DFT results

Within DFT (r2SCAN), cubic Ni$_{21}$Ca$_{2}$B$_{6}$ (space group Fm$\bar{3}$m) (remark: the magnetic order is undecided) is found to have a largest atomic moment of 0.59 μB, a magnetisation of 0.00 T, a size of the spin polarisation at Fermi level of 0.00 % and a lead of parallel spins over the best other order of -1 meV per magnetic atom.